{"formula": "baddeleyite-type hafnium oxide", "case": "pair made of H at an interstitial site and In at the Hf position, charge -1, spin 1/2, about C1 symmetry, nucleus: O with 4 Hf at 2.12 to 2.28 Å, 2.14 Å from the atom with the most spin", "xc": "PBEsol on HSE06 geometries", "remark": "this charge is never the stable one; the sign means little, as η is near 1", "¹⁷O CQ [MHz]": -0.29}